Computed values

Formula & Case & Theory & Remark & Result \\
\hline
a-Nd$_{0.7}$Al$_{0.3}$O$_{1.5}$ deposited on 4H-SiC & - & r2SCAN with hybrid band edges & a learned potential made the glass; 4f levels left out & hole barrier 1.925 eV \\
largely disordered Tl/a-HfSiO$_{4}$, interfacial oxygen 7 nm⁻² & - & r2SCAN & a learned potential made the glass & work function of the parted electrode 3.490 eV \\
TiC contact to AlGaN$_{2}$ (000$\bar{1}$) & - & r2SCAN with HSE06 band edges & this method failed its lab check & electron barrier 0.98 eV; hole barrier 3.21 eV \\
cubic CoSi (100) deposited on tetragonal In (001) & - & r2SCAN+rVV10 & - & work of separation 1.93 J/m²; shortest distance across 2.60 Å; contact potential 0.60 eV \\
orthorhombic BeSiN$_{2}$ (010)/tetragonal HfO$_{2}$ (100) & - & r2SCAN+rVV10 with HSE06 band edges & - & valence offset (film less substrate) 1.26 eV; conduction offset (film less substrate) 1.46 eV \\
P63/mmc MoTe2(0001) on R-3m CdCN2(11-20) & - & r2SCAN+rVV10 & - & work of separation 0.41 J/m²; shortest distance across 3.13 Å; interface dipole -0.29 eV \\
crystalline Cu$_{3}$Ti/a-HfO$_{2}$ & - & r2SCAN & a learned potential made the glass; this method failed its lab check & effective work function 3.960 eV \\
a-Hf$_{0.8}$Al$_{0.2}$O$_{1.9}$ deposited on Ge & - & dielectric-dependent PBE0 & a learned potential made the glass; this method failed its lab check & calculated insulator gap 6.390 eV \\
rhombohedral Bi (01$\bar{1}$2) deposited on cubic Mg$_{2}$Sn (110) & - & r2SCAN+rVV10 & - & shortest distance across 3.16 Å; interface dipole 0.11 eV \\
tetragonal WO$_{3}$ (001) with a tetragonal Mn$_{2}$Au (001) overlayer & - & r2SCAN+rVV10 with HSE06 band edges & this method failed a lab check: a barrier's change between two metals on one substrate & electron barrier -0.64 eV; hole barrier 2.30 eV \\
a-B$_{2}$O$_{3}$ deposited on 1L MoS$_{2}$ & - & dielectric-dependent PBE0 & a learned potential made the glass; this method failed its lab check & calculated insulator gap 10.383 eV \\
P-31m CaSb2O6(11-20) on I-42d CuBS2(103) & - & r2SCAN+rVV10 & - & work of separation 1.19 J/m²; shortest distance across 1.40 Å; interface dipole -1.03 eV \\
monolayer phosphorene on Sc(10-10) & - & r2SCAN+rVV10 & the sheet didn't stay whole & unrelaxed work of separation 5.556 J/m²; spacing 1.382 Å; work function of the contact 3.684 eV; change of vacuum level on adding the sheet 1.107 eV \\
Sc5Si3 on Si(001), with segregated W & - & r2SCAN & - & interface energy 0.81 J/m² \\
Ni$_{3}$Ga/a-Al$_{2}$O$_{3}$ & - & r2SCAN & a learned potential made the glass & work function of the parted electrode 4.421 eV; unrelaxed work of separation 1.043 J/m² \\
Si_Al, Si_Ga or Si_In at the In$_{0.5}$Al$_{0.5}$P/In$_{0.5}$Ga$_{0.5}$P(001) interface & 1.55×10¹⁴/cm² & r2SCAN & - & energy relative to the main interface site (in place of In, in the first atomic layer of In0.5Al0.5P) 0.18 eV; energy relative to the main interface site (in place of Al, in the interior of In0.5Al0.5P) 0.34 eV; energy relative to the main interface site (in place of In, in the interior of In0.5Al0.5P) 0.17 eV \\
R-3m TlBiS2(10-14) on F-43m TiPtGe(110) & - & r2SCAN+rVV10 with HSE06 band edges & - & valence offset (film less substrate) 0.28 eV \\
cubic Li (100) deposited on rhombohedral FeBO$_{3}$ (10$\bar{1}$4) & - & r2SCAN+rVV10 & this method failed a lab check: work of separation & work of separation 2.23 J/m² \\
tetragonal CdZnTe$_{2}$ (112) [zincblende (110)]/cubic ZnTe (110) & - & r2SCAN+rVV10 with dielectric-dependent hybrid r2SCAN band edges & not checked against measurements & valence offset (film less substrate) 0.01 eV; conduction offset (film less substrate) -0.48 eV \\
Ni (001)/rutile-type ZnF$_{2}$ (100) interface & - & r2SCAN+rVV10 & - & spacing 1.48 Å \\
monolayer BiOI on Ni(100) & - & r2SCAN+rVV10 & - & unrelaxed work of separation 0.842 J/m²; spacing 2.345 Å; work function of the contact 5.043 eV; change of vacuum level on adding the sheet -0.760 eV \\
a-Mg$_{0.8}$Si$_{0.2}$O$_{1.2}$ deposited on GaN & - & r2SCAN & a learned potential made the glass & insulator density 2.799 g/cm³; insulator's optical permittivity 2.654 \\
phosphorus replacing silicon at the interface between TaSi$_{2}$(10$\bar{1}$0) and Si(001) & 1.12×10¹⁴/cm² & HSE06 & an idealized interface; the same calculation in r2SCAN failed its lab check & electron barrier 0.58 eV; hole barrier 0.57 eV \\
cubic InAs (110) deposited on tetragonal Dy$_{2}$O$_{2}$Te (103) & - & r2SCAN+rVV10 & - & work of separation 0.78 J/m²; shortest distance across 2.31 Å; interface dipole 0.83 eV \\
Ni (111)/Ca-terminated orthorhombic perovskite-type CaTiO$_{3}$ (010) interface & - & r2SCAN+rVV10 with HSE06 band edges & - & electron barrier 1.00 eV \\
cubic Mg$_{2}$Ge (111)/trigonal Mg$_{4}$Ta$_{2}$O$_{9}$ (0001) & - & r2SCAN+rVV10 with HSE06 band edges & - & valence offset (film less substrate) 4.91 eV; conduction offset (film less substrate) -0.56 eV \\
monoclinic La$_{2}$Si$_{2}$O$_{7}$ (011)/tetragonal Ag$_{2}$ZnSnS$_{4}$ (001) & - & r2SCAN+rVV10 with HSE06 band edges & - & valence offset (film less substrate) -1.96 eV; conduction offset (film less substrate) 3.66 eV \\
PdIn contact to 6H-SiC (000$\bar{1}$) & - & r2SCAN with HSE06 band edges & this method failed its lab check & electron barrier 1.32 eV; hole barrier 1.59 eV \\
monoclinic BiScO$_{3}$ (010)/cubic GaAs (110) & - & r2SCAN+rVV10 with HSE06 band edges & - & valence offset (film less substrate) -1.93 eV; conduction offset (film less substrate) 0.35 eV \\
Te in place of As at the interface of Pd(001) on GaAs(001) & 1.56×10¹⁴ per cm² & r2SCAN & a lone dopant may differ; an idealized interface; this method failed its lab check on Si and Ge & energy relative to the main interface site (in place of As, in the interior of GaAs) 1.14 eV; energy relative to the main interface site (in place of As, in the eighth atomic layer of GaAs) 0.87 eV; energy relative to the main interface site (in place of As, in the fourth atomic layer of GaAs) 0.36 eV; energy relative to the main interface site (in place of As, in the second atomic layer of GaAs) 0.00 eV \\
F-43m GaN(110) on Fm-3m K2O(110) & - & r2SCAN+rVV10 with HSE06 band edges & - & valence offset (film less substrate) 0.78 eV; conduction offset (film less substrate) 0.57 eV \\
NiAl (110)/MnP-type NiGe (111) interface & - & r2SCAN+rVV10 & - & work of separation 2.55 J/m²; work of adhesion (at most twice the metal's surface energy) 2.55 J/m²; contact angle 74 degrees; spacing 1.99 Å \\